Simulation summary

Sc3SeS2 [Immm]
functional: r²SCAN
bulk modulus: 99 GPa

Ta8Fe [I4/mmm], gap: HSE06
functional: an index that was given by hand
remark: with an index that was given by hand
mask's difference in best focus between two pitches: 7.7 nm
thickness for an optical density of 3 at 193 nm: 47 nm
contrast of the mask's dense lines: 93.2 %
film's refractive index n at 193 nm: 1.65
film's extinction coefficient k at 193 nm: 2.30